1. wulfenite (PbMoO4) (I41/a): hybrid DFT (HSE06) calculated band gap Eg 3.61 eV